With PBEsol ΔSCF on r2SCAN+rVV10 geometries, we obtain for a Si atom (bonded to 2 C and 2 N, and to O of the surface) of intact adsorbed SiMe2(NMe2)2 on p(2×1)-O/Mo(110) (0.5 ML, threefold hollow) (adsorbed at an areal density of 0.89/nm²) (remark: not checked against measurements) a core-level Si 2p3/2 binding-energy shift (relative to Si bonded to 2 N and 2 C in gaseous SiMe2(NMe2)2, after adding the adsorbate-free surface's work function) of 0.47 eV.

With detailed balance with unit sticking on r2SCAN+rVV10//rev-vdW-DF2, we obtain for atomic Cl adsorbed on Al-terminated θ-CuAl2(001) (remark: the same calculation in rev-vdW-DF2 missed its lab check on binding energies) a log10 of the thermal desorption rate constant k_des in s⁻¹ at 200 °C of -27.4, a log10 of the thermal desorption rate constant k_des in s⁻¹ at 300 °C of -20.2 and a log10 of the thermal desorption rate constant k_des in s⁻¹ at 400 °C of -15.2.

Calculations on normal Si-Si bond near the interface between Si(001) and Si4O5N2 (1.0 Å into the Si from interface 1, total charge 0, reaction: Si-Si + HF → Si-F + H-Si) with HISS (remark: one path at one site in one model; not checked against measurements) yield an energy of the initial state with respect to the neutral site plus free HF of -0.09 eV, a relative energy of the transition state (zero: separated neutral site and HF gas molecule) of 1.49 eV and an E_FS relative to neutral site + HF(g) of -0.63 eV.

With CCSD(T)//ωB97X-D3(BJ), we obtain for I atom loss from gaseous CHFBrI to form CHFBr (remark: not checked against measurements) a D_0 of 2.07 eV.

With r2SCAN, we obtain for interstitial O in TiSi (Pnma) (most stable site, O next to 1 Si and 3 Ti) a lowest of the three local vibrational mode energies of O (host atoms fixed) of 56 meV, a second-lowest of the three local vibrational mode energies of O (host atoms fixed) of 67 meV and an energy of the highest of the three local vibrational modes of O in a frozen host lattice of 69 meV.

With CCSD(T)//ωB97X-D3(BJ), we obtain for the gas-phase dissociation MoMe(CO)2 → Mo(CO)2 + CH3 (remark: not checked against measurements; some of this molecule's thresholds have a large triples correction; a ground state's spin is unsure) a D_0 of 2.58 eV.

Calculations on molybdenum-site bismuth in molybdenite (MoS2) (P63/mmc) with HSE06 (remark: spin-orbit coupling matters here, and is left out; this method missed its lab check) yield a (0/−1) acceptor level above the valence band of 0.46 eV and a (0/−1) acceptor level below the conduction band of 0.99 eV.

With RPBE//r2SCAN+rVV10, we obtain for the reaction Ge2H6(g) → GeH3* + GeH3* (dissociative adsorption; the two halves go to facing atoms of two dimer rows) at whichever two nearby dimer atoms give the lowest path (bare Si and bare Si) on clean strained-Si (001) surface (2×1, −3.0% in-plane strain) (2.22 nm² supercell) (remark: not checked against measurements; a state with two lone dangling bonds may have a lower, spin-polarized form) an E(product) − E(separated reactants) of -0.97 eV.

Calculations on a surface Ti atom (bonded to 5 O, and to Cl of the adsorbate; 0.6 Å below the adsorbate-free surface's top heavy atom) beside the adsorbed product of the step MoO2Cl2 → MoO2Cl* + Cl* on pristine anatase TiO2(101) (adsorbed at an areal density of 0.86/nm²) with PBEsol ΔSCF on r2SCAN+rVV10 geometries (remark: its lab check passed, but had no case like this; the product may have lower forms; less sure for a transition metal in a compound) yield a ΔBE(Ti 2p3/2) vs. the substrate peak of 0.08 eV.

With RPBE//rev-vdW-DF2, we obtain for Ta(C2H5)(CH3)3Cl* dissociation to Ta(CH3)3Cl* + C2H5* on Al3Ta(110)-Al a reaction barrier measured from the adsorbed reactant of 0.33 eV.

Calculations on the elementary step CHCC* → CH* + C2* on Ni-terminated δ-phase Ni2Si(100) (b < a < c setting) with r2SCAN+rVV10//rev-vdW-DF2 (remark: the same calculation in rev-vdW-DF2 missed its lab check) yield a reaction barrier measured from the adsorbed reactant of 1.48 eV.

Calculations on the gas-phase reaction Ge(OEt)4 → Ge(OH)(OEt)3 + C2H4 with ωB97M-V//PBE0-D3(BJ) (remark: not checked against measurements) yield a H_TS − H_reactants at 298 K, single step of 255.5 kJ mol⁻¹, a Gibbs free energy of activation at 298 K and 1 bar (one step) of 252 kJ mol⁻¹, a Gibbs free energy of activation at 500 K and 1 bar (one step) of 249 kJ mol⁻¹ and a Gibbs free energy of activation at 700 K and 1 bar (one step) of 246 kJ mol⁻¹.

Calculations on the reaction CH3CCH* → CH3CC* + H* on Si-terminated MnP-type RhSi(011) (axes b < a < c) with optB88-vdW//rev-vdW-DF2 (remark: the same calculation in rev-vdW-DF2 missed its lab check) yield a reaction barrier measured from the adsorbed reactant of 1.30 eV and a transition-state level on the energy profile, with the gas-phase reactant as zero of -0.76 eV.

With PBEsol, we obtain for cluster of 5 Pt atoms on Ir(111) (adsorbed without reacting with the surface) (remark: the same calculation in r2SCAN+rVV10 missed its lab check; a larger cell may hold a lower, longer shape) an energy of the heaped or upright form less the flat-lying form of 0.88 eV.

With PBEsol ΔSCF on r2SCAN+rVV10 geometries, we obtain for a C atom (bonded to O and 2 C, and to Si of the surface) of intact adsorbed acetone on bare (010) surface of NiSi (space group Pnma, b < a and b < c) (adsorbed at an areal density of 0.89/nm²) (remark: its lab check passed, but had no case like this; the thin slab distorts; the surface is metastable, as it has a lower form) a C 1s core-level binding energy relative to E_F (calibrated against one experimental peak) of 285.49 eV.

Calculations on interstitial oxygen in amorphous indium gallium zinc oxide (In:Ga:Zn = 3:2:1) (at a site where it rests at charge 0 as a peroxide ion, with O bonded to In at 2.13 Å, In at 2.27 Å, and O bonded to In at 2.23 Å, In at 2.25 Å, In at 2.34 Å, Fermi level at the conduction band minimum, against ½O2) with HISS (remark: a learned potential made the glass; not checked against measurements, and a related check on crystals missed; a single hole may be bound too weakly; one site in one model) yield a defect formation energy, q = -1 of 0.07 eV.

With HSE06 + Boltzmann transport with a constant mean free path, we obtain for BaHg (Pm-3m) (r2SCAN structure) (remark: the same calculation in r2SCAN missed its lab check; the mean Hall coefficient's sign depends on the scattering that is assumed) an ordinary R_H at 295 K (low-field limit, negative if electron-like) of 1.74 ×10⁻¹⁰ m³/C.

Calculations on an In atom (bonded to 6 O at 2.06 to 2.47 Å) in amorphous In-Ga-Zn-O (In:Ga:Zn = 1:2:1) (undefected host, quenched structure no. 3) with HSE06 on r2SCAN geometries (remark: such values missed their lab check, which had only other elements; a learned potential made the glass) yield a ¹¹⁵In C_Q of 279 MHz.

With ωB97M-V/C-PCM//B3LYP-D4 with no outer waters, we obtain for ligand exchange in water (NH3 + [La(H2O)9]³⁺ ⇌ [La(NH3)(H2O)7]³⁺ + 2 H2O) (remark: the same calculation in ωB97M-V/SMD missed its lab check) a base-10 logarithm of the binding constant K at 25 °C of -2.4.

Calculations on an O atom (bonded to 2 In and 2 Ga; 2.66 Å from the defect) at interstitial H (charge -1; as H on metal; nearest metals Ga at 1.7 Å, In at 2.3 Å, Ga at 2.5 Å, In at 2.8 Å and In at 3.1 Å) in a-InGaO (In:Ga = 1:5) with HSE06 on r2SCAN geometries (remark: such values missed their lab check; a learned potential made the glass; usually not the lowest form at this charge) yield a C_Q (e²qQ/h) of ¹⁷O of -2.52 MHz.

Calculations on a Ga atom (bonded to 4 O; 3.54 Å from the defect) at an O vacancy holding one H (charge +1; as H on metal; the missing O was bonded to 2 In, 1 Ga and 1 Zn; nearest metals In at 2.1 Å, In at 2.3 Å, Ga at 2.3 Å, Zn at 3.0 Å and Zn at 3.4 Å) in amorphous In-Ga-Zn oxide (In:Ga:Zn = 2:1:3) with LAK on r2SCAN geometries (remark: such values missed their lab check; a learned potential made the glass; the sign means little, as η is near 1) yield a gallium-71 quadrupolar coupling C_Q of 13.8 MHz.

Calculations on an adatom of Cu on free-standing monolayer 1T-HfS2 with r2SCAN+rVV10 yield a ground-state charge for electron chemical potential at midgap of 1 e.

With HSE06-D3(BJ)//r2SCAN+rVV10, we obtain for the reaction NH2* + pyrrole → NC4H4* + NH3 on amorphous Si3N4 with 4.3 NH2 and 4.3 NH per nm² (1.16 nm² cell) (remark: r2SCAN+rVV10 missed its lab check on barriers; its edge-sharing tetrahedra may be unusually reactive; one patch of a glass that a learned potential made; the slab has a lower form) an activation energy from the adsorbed state of 1.65 eV and a ΔE_TS (vs. separated reactants) of 0.79 eV.

With r2SCAN with semicore states, we obtain for an O atom (bonded to 1 In, 1 Ga and 1 Zn at 1.82 to 2.17 Å) in amorphous In-Ga-Zn-O (In:Ga:Zn = 1:3:2) (undefected host, quenched structure no. 1) (remark: such values missed their lab check; a learned potential made the glass) a C_Q (e²qQ/h) of ¹⁷O of 5.34 MHz.